First-principles data

DFT-r2SCAN run on orthorhombic NiHfSc (Pnma) finished: interband ε2 (3 eV) = 15, interband ε2 (5 eV) = 8.7
DFT-r2SCAN run on hexagonal AuCuSc4C2 (P-6m2) finished: interband ε2 (3 eV) = 13, interband ε2 (5 eV) = 4.6
DFT-r2SCAN run on Li4MgPt2In (P-4m2) finished: interband ε2 (0.5 eV) = 114, interband ε2 (0.75 eV) = 66, interband ε2 (1 eV) = 35, interband ε2 (1.25 eV) = 26, interband ε2 (1.5 eV) = 15, interband ε2 (2 eV) = 8.6
DFT-r2SCAN run on monoclinic Au6Cu5Sb (P2/m) finished: interband ε2 (0.5 eV) = 146, interband ε2 (0.75 eV) = 79, interband ε2 (1 eV) = 46, interband ε2 (1.25 eV) = 28, interband ε2 (1.5 eV) = 17, interband ε2 (2 eV) = 12